{"compound": "YCuGa₅", "space_group": "P4/mmm, #123", "method": "SevenNet-l3i5 (machine-learned potential)", "cell volume per atom [A^3/atom]": 18}